With LAK + Boltzmann transport with a constant mean free path, we obtain for fluorite-type PtAl2 (Fm-3m) (r2SCAN structure) (remark: the same calculation in r2SCAN missed its lab check) an apparent carrier density 1/(e·abs(⟨R$_{H}$⟩)) at 295 K of 12.1 ×10²² cm⁻³ and a μ$_{H}$(295 K) per nm of mean free path of 0.632 cm²/(V s).
Calculations on SiCl$_{3}$ on Si-terminated TiSi(210) (b < c < a setting) with rev-vdW-DF2 yield a closest Cl(ads)–Ti(surf) contact of 2.53 Å, a closest Si(ads)–Ti(surf) contact of 2.49 Å and a length of the longest Cl-Si bond within the adsorbed species of 2.28 Å.
With PBE0-D3(BJ)//ωB97X-D3(BJ), we obtain for gaseous SiH2I (name: iodosilyl radical) an AIE of 7.73 eV.
Calculations on gaseous PtI4⁺ (doublet, rearranged, cation of: platinum tetraiodide) with ωB97X-D3(BJ) yield a Hirshfeld partial charge on platinum of 0.06 e, a minimum Hirshfeld charge on a single I atom of 0.15 e, a highest net charge on an individual iodine atom from Hirshfeld population analysis of 0.32 e, a Hirshfeld spin population ρ$_{spin}$(Pt) of 0.05, a lowest Hirshfeld spin population among the iodine atoms of 0.03 and a maximum Hirshfeld spin population ρ$_{s}$(I) of 0.44.
Calculations on the aqueous oxidation of the Si-Ge bond of SiH(SiH3)2-GeH3 (a cluster model of SiGe) by peracetic acid (3 further explicit waters, etchant at 1 mol/L, one-step oxidation) with r²SCAN-D4/SMD//B3LYP-D4 (remark: this method missed its lab check; ωB97M-V's barriers for Ge and SiGe are far above those from measured etch rates) yield a ΔG‡(25 °C, largest rise from reactants or any earlier minimum) of 84.1 kJ mol⁻¹ and a base-10 logarithm of the per-bond Eyring rate in s⁻¹ at 25 °C and an etchant concentration of 1 mol L⁻¹ of -1.9.
With r²SCAN+rVV10, we obtain for the reaction N-H* + N-SiHCl2* → (N)2SiHCl* + HCl (later ligand exchange; following N-H* + SiHCl3 → N-SiHCl2* + HCl; the grafted Si is bonded to one NH of the surface) on β-Si$_{3}$N$_{4}$(0001) with 6.0 surface NH$_{2}$ and 6.0 surface NH species per square nanometre (surface supercell of 1.50 nm²) (remark: the saddle covers only a later part of the step) a zero-point energy difference between transition state and initial state of -0.06 eV.
With r²SCAN on r²SCAN+rVV10 geometries, we obtain for an F atom (bonded to Al of the surface) of reacted HF (split into F (on Al) and H (on N)) on bare AlN(10-10) (coverage 1.08 per nm²) (remark: other products may be lower) a ground-state q$_{Bader}$(F) of -0.87 e, a QTAIM charge of F in the presence of the core hole, including the hole's charge of -0.01 e and a screening electrons gained by the adsorbate with the core hole (Bader count, which overstates charge transfer) of 0.14.
Calculations on tricarbonyl(trimethylenemethane)ruthenium adsorbed on a full inhibitor layer of bis(dimethylamino)dimethylsilane (bound by SiMe2(NMe2)2 + H* → SiC4H12N* + C2H7N; 3.1 per nm²), less one molecule per cell, on amorphous Ta2O5 with 4.7 OH per nm² (1.27 nm² cell) with optB88-vdW//r²SCAN+rVV10 (remark: not checked against measurements; one patch of a glass that a learned potential made; the slab has a lower form) yield a molecular E$_{ads}$, negative for exothermic adsorption of -0.70 eV.